PBEsol predicts that PdPt₄Fe (P4/mmm, no. 123) has a total magnetic moment per atom of 0.59 μB per atom.
HSE06 gives a (110)-oriented InCuAuY surface (F-43m, no. 216) (4.8 Å slab) a workfunction of 3.61 eV.
LDA gives a (110)-oriented cubic Mg₂Ge surface (11.2 Å slab) an E_surf of 0.92 J m⁻².
HSE06 gives the (010) surface of InGeTe3 (P21/m) (4.2 Å film) a workfunction of 5.46 eV.
r2SCAN gives Pt₂TaZr₃Ge₄ (Cm, no. 8) an average volume per atom of 17.6 A^3/atom.
optPBE-vdW gives a (110)-oriented NiTa₈ surface (I4/mmm, no. 139) (6.7 Å slab) a workfunction of 4.94 eV.
r2SCAN gives a (10-10)-oriented Hf₄CN₃ surface (P-3m1, no. 164) (13.6 Å slab) an average nearest-neighbour interatomic distance of 2.228 Å, a z_max − z_min of the slab's atomic positions of 12.47 Å and a shortest nearest-neighbor distance of 2.162 Å.
optB88-vdW gives the (010) surface of Hf2ZrIn3 (Cmmm) (6.6 Å film) a workfunction of 4.14 eV.
HSE06 gives a germanium-for-gallium substitution (GeGa) in Ga₂CuAsS₂ (I-4m2, no. 119) (site fraction 1/10) (remark: doubtful) a computed widest DOS gap near the Fermi level EF of 0.726 eV, a net spin magnetization integrated over the cell of 0.000 μ_B and a largest single-site spin moment (m_max) of 0.000 μ_B.
r2SCAN gives a sulfur-for-chlorine substitution (SCl) in double perovskite YNaCs₂Cl₆ (site fraction 1/24) (remark: doubtful) a largest single-site spin moment (m_max) of 0.715 μ_B.
MS0 gives a (001)-oriented Ni₃Ir₈ surface (C2/m, no. 12) (9.3 Å slab) a workfunction of 4.68 eV.
HSE12s predicts that a thin film exposing the (0001) face of Ru₂Mo (slab thickness of about 13 Å) has a workfunction of 4.50 eV.
PET-OMat-S (machine-learned potential) predicts that Cu₅Pt₇ (P4mm, no. 99) has a ΔEf of -0.10 eV atom⁻¹.
HSE06 predicts that a (100)-oriented Rb₂Cs₂OAt₂ surface (I4/mmm, no. 139) (11.3 Å slab) has an E_surf of 0.14 J m⁻².
r2SCAN predicts that Zr substituting for Sc in LaSc2Ga2 (I4/mmm) (1 in 10) has a density of states N(E) averaged over approximately EF ± 0.4 eV of 0.905 states/eV per atom.
r2SCAN predicts that Zn₂Ca₂AsPH₂ (Cm, no. 8) (remark: doubtful) has an electron effective mass m* of 0.41 m₀.